{"formula": "Pd12Sn3Bi", "sg": "P4/mmm", "case": "neutral Pd-on-Sn antisite (site 2 of 2), 32-atom cell, from the pure elements", "xc": "MACE-MPA-0 (machine-learned potential)", "formation enthalpy [eV]": 1.9}